Calculated properties

- AuPt<sub>2</sub>Ni<sub>2</sub>Sc (Imm2, orthorhombic), (001) in-plane biaxial strain of +1.6%: r2SCAN longest Sc bond length in the first coordination shell 3.145 Å, out-of-plane strain ε<sub>⊥</sub> for the (001) orientation -1.619 %
- LaY2ScP4 (Imma), -2.25% biaxial strain in the (001) plane: r2SCAN longest Sc bond length in the first coordination shell 2.846 Å, out-of-plane strain ε<sub>⊥</sub> for the (001) orientation 1.397 %
- FeScC<sub>2</sub> (Amm2, orthorhombic), (001) in-plane biaxial strain of -0.8%: PBEsol longest Sc bond length in the first coordination shell 2.792 Å, out-of-plane strain ε<sub>⊥</sub> for the (001) orientation 0.671 %
- Al<sub>3</sub>In<sub>2</sub>Sc<sub>2</sub>N<sub>7</sub> (Cm, monoclinic), uniaxial strain ε = -0.8% along [010]: r2SCAN longest Sc bond length in the first coordination shell 2.324 Å, mean transverse normal strain 0.260 %
- Sc<sub>4</sub>N<sub>2</sub>Te<sub>3</sub> (Pnma, orthorhombic), uniaxial strain ε = +1.5% along [100]: HSE06 longest Sc bond length in the first coordination shell 2.106 Å, mean transverse normal strain -0.397 %
- SnInAl<sub>2</sub>Cu<sub>2</sub>Sc<sub>2</sub> (Cmmm, orthorhombic), (100) in-plane biaxial strain of +1.5%: r2SCAN longest Sc bond length in the first coordination shell 2.983 Å, out-of-plane strain ε<sub>⊥</sub> for the (100) orientation -1.170 %
- Sc3CoAg2 (Cmmm), +1.2% biaxial strain in the (001) plane: r2SCAN longest Sc bond length in the first coordination shell 3.571 Å, out-of-plane strain ε<sub>⊥</sub> for the (001) orientation -1.437 %
- HfSc2PdCu2Zn3 (Amm2): r2SCAN longest Sc bond length in the first coordination shell 3.389 Å